Computed values

- gas-phase reaction InF3(NH3) → InF3 + NH3: PBE0-D3(BJ) r(In-N), leaving ligand, reactant geometry 2.264 Å, total WMBO to the leaving ligand 0.39, relaxed force constant (1/compliance constant) of the scissile bond 110 N/m, Bader charge of the leaving ligand in the reactant 0.17 e, electronic bond dissociation energy without fragment relaxation 158 kJ mol⁻¹
- gas-phase reaction InMe(NH2)2 → InMe(NH2) + NH2: PBE0-D3(BJ) r(In-N), leaving ligand, reactant geometry 2.027 Å, total WMBO to the leaving ligand 0.92, relaxed force constant (1/compliance constant) of the scissile bond 232 N/m, Bader charge of the leaving ligand in the reactant -0.56 e, electronic bond dissociation energy without fragment relaxation 317 kJ mol⁻¹
- gas-phase reaction In(NMe2)3 → In(NMe2)2 + NMe2: PBE0-D3(BJ) r(In-N), leaving ligand, reactant geometry 2.021 Å, total WMBO to the leaving ligand 0.87, relaxed force constant (1/compliance constant) of the scissile bond 252 N/m, Bader charge of the leaving ligand in the reactant -0.54 e, electronic bond dissociation energy without fragment relaxation 234 kJ mol⁻¹